Computed values

r2SCAN run on Y6GaSe3S2 (C2/m) finished: nearest-neighbour Y–Ga distance = 2.79 angstrom, nearest-neighbour Y–S distance = 2.80 angstrom, nearest-neighbour Y–Se distance = 2.92 angstrom
r2SCAN run on WNi5Zn4 intermetallic (P4/mmm) finished: bare plasma frequency ωpl = 4.84 eV, Fermi-surface rms average of vF = 5.12 ×10⁵ m/s, resistivity–mean free path product (ρλ) = 11.8 ×10⁻¹⁶ Ω m², minimum plasma frequency = 4.77 eV, largest principal plasma frequency = 4.98 eV, resistivity–mean free path product along the best axis = 11.2 ×10⁻¹⁶ Ω m²
r2SCAN+rVV10 run on NiSnSe4 (nickel tin selenide) (C2/m) finished: Ni 3d electron count per atom (filled states) = 8.6, occupied Ni 3d band center relative to the Fermi level = -3.00 eV, Sn 5s electron count per atom (filled states) = 1.3, occupied Sn 5s band center relative to the Fermi level = -8.32 eV, Sn 5p electron count per atom (filled states) = 2.1, Se 4p electron count per atom (filled states) = 4.4
r2SCAN run on Y2NiRhAl (Imm2) finished: volume-specific absorption cross-section σ_abs/V of a small sphere in H₂O (400–700 nm) = 18 μm²/μm³, volume-specific absorption cross-section σ_abs/V of a small sphere in H₂O (700–1350 nm) = 5.7 μm²/μm³
r2SCAN run on TiVAl6 intermetallic (P4/mmm) finished: interband ε2 averaged over 800–2500 nm = 35
r2SCAN run on Na3Sc3PuS8 (sodium scandium plutonium sulfide) (R-3m) finished: effective mass of electrons in the (001) plane = 5.0 m0
r2SCAN run on NiRhAl2 intermetallic (P4/mmm) finished: zz component of the Al electric-field-gradient tensor in its principal axis system = -0.24 ×10²¹ V/m², aluminum electric field gradient (EFG) asymmetry parameter = 0.00, unsigned quadrupole coupling constant (QCC) of Al = 0.867 MHz, highest Al NQR frequency = 0.260 MHz
r2SCAN run on Mn3NiRh12 (P4/mmm) finished: volume scaling exponent of the magnetic moment = 1.05, bulk modulus under hydrostatic loading = 225 GPa